First-principles data

Within r²SCAN, IrCu$_3$ (space group P6$_3$/mmc, #194) is found to have a density of states within about 0.4 eV of the Fermi level of 0.854 states/eV per atom. A nickel-for-copper substitution ($\mathrm{Ni_{Cu}}$) (4-fold site) in Cu$_3$InO$_6$ (space group C2/m, #12) (1-in-9 replacement) was studied in PBEsol, where its density of states within about 0.4 eV of the Fermi level equals 0.622 states/eV per atom, its spin polarisation near the Fermi level equals 0.87 %, its net spin moment of the cell equals 2.775 μB and its largest spin moment on one atom equals 0.251 μB.